First-principles data

compound & symmetry & case & method & result \\
\hline
Al8AsP3Sb4 & #160 & uniaxial [11-20] strain of +1% & GGA-PBEsol & a 8.253 Å; c 20.29 Å; crystal density 3.602 g/cc; average nearest-neighbor distance 2.462 Å; shortest P–neighbor distance in the first coordination shell 2.381 Å; maximum first-shell bond length around phosphorus 2.490 Å \\
ZrSn2S6 & #12 & -0.75% equibiaxial strain in (001) & r2SCAN+D3(BJ) & a 18.99 Å; cell parameter along the b axis 3.630 Å; c 5.955 Å; crystal density 4.216 g/cc; average nearest-neighbor distance 2.552 Å; shortest S–neighbor distance in the first coordination shell 2.549 Å \\
La6ZnInC2 & #123 & - & GGA-PBEsol & a 5.146 Å; c 10.25 Å; crystal density 6.346 g/cc; average nearest-neighbor distance 2.779 Å \\
ordered Sn0.5Ge0.5 & #12 & +1.5% equibiaxial strain in (010) & GGA-PBEsol & a 6.222 Å; cell parameter along the b axis 5.548 Å; c 6.101 Å; crystal density 6.874 g/cc; average nearest-neighbor distance 2.738 Å; shortest Sn–neighbor distance in the first coordination shell 2.841 Å \\